Calculated properties

HSE06 predicts that YScZnIn [P4/nmm] (remark: doubtful: it includes the strain energy of another functional's geometry) has an energy per atom referenced to the F-43m atomic arrangement of -9.704 meV atom⁻¹.
HSE06 predicts that AlNiCoTi [P4_2/mmc, No. 131] (remark: doubtful: it includes the strain energy of another functional's geometry) has an energy per atom referenced to the F-43m atomic arrangement of 356.1 meV atom⁻¹.
MACE-MPA-0 (machine-learned potential) gives CoIrZrMg [P4/nmm, No. 129] an energy per atom referenced to the F-43m atomic arrangement of 15.82 meV atom⁻¹.